Computed values

With r2SCAN+rVV10, we obtain for Ra(OH)2·H2O (Pmc2_1) an electron effective mass me* along the c direction of 0.38 m_0, an electron effective mass me* along the b direction of 0.41 m_0 and an electron effective mass along a of 0.46 m_0.
With DFT-r2SCAN, we obtain for YbAuCd (Pnma) a per-atom electron population of the occupied Yb(5d) states of 2.1, an occupied Yb 5d band center relative to the Fermi level of -3.03 eV, a per-atom electron population of the occupied Yb(4f) states of 13.8, an occupied Yb 4f band center relative to the Fermi level of -0.32 eV, a per-atom electron population of the occupied Au(5d) states of 9.7 and an occupied Au 5d band center relative to the Fermi level of -5.01 eV.
With DFT-r2SCAN, we obtain for Mg4Pd2GeSi (P-6m2) a minimum palladium–germanium bond distance d_min of 2.50 Å, a minimum palladium–silicon bond distance d_min of 2.50 Å and a NN Mg–Mg separation of 2.81 Å.
With r2SCAN+rVV10, we obtain for C14H8Se2 (P2_1/c) a per-atom electron population of the occupied C(2p) states of 3.1, a per-atom electron population of the occupied H(1s) states of 0.7, a hydrogen 1s band centre (filled states only, valence band top at zero) of -6.43 eV, a per-atom electron population of the occupied Se(4p) states of 3.8 and a selenium 4p band centre (filled states only, valence band top at zero) of -3.35 eV.